First-principles data

With optB88-vdW, we obtain for GeSi2C2Sn (Cm) (+0.5% uniaxial strain along [010]) a V/N of 15.7 Å^3/atom.
Calculations on ordered Hg<sub>0.25</sub>Zn<sub>0.75</sub>Se<sub>0.5</sub>Te<sub>0.5</sub> (Pmm2) with PET-OMat-S (machine-learned potential) yield a V/N of 28.2 Å^3/atom.
With PBE+D3(BJ), we obtain for ordered Sb<sub>2</sub>Se<sub>0.5</sub>Te<sub>2.5</sub> (P1) (+0.5% biaxial strain in the (010) plane) (remark: doubtful: it relaxed to a cell whose proportions differ from the given one's by over 8%) a V/N of 30.8 Å^3/atom.
With PET-OMAD-S (machine-learned potential), we obtain for ordered Hf<sub>0.25</sub>Zr<sub>0.25</sub>Ti<sub>0.5</sub>Si<sub>2</sub> (Cm) (+1.6% biaxial strain in the (001) plane) a V/N of 15.3 Å^3/atom.
Calculations on C<sub>2</sub>Ge<sub>3</sub> (Cm) (+0.75% biaxial strain in the (001) plane) with GFN1-xTB (tight binding) (remark: doubtful: it relaxed to a cell whose proportions differ from the given one's by over 8%) yield a V/N of 14.7 Å^3/atom.
Calculations on CuMg<sub>4</sub>Se<sub>5</sub> (I4/mmm) (-0.75% biaxial strain in the (001) plane) with DFT (PBEsol) yield a V/N of 19.2 Å^3/atom.
With PET-OMat-S (machine-learned potential), we obtain for Ga<sub>2</sub>NP (P3m1) (at 1.5 GPa) a V/N of 15.9 Å^3/atom.
With DFT (PBE), we obtain for Ge<sub>2</sub>Si<sub>4</sub>Ta<sub>3</sub> (C2) a V/N of 15.2 Å^3/atom.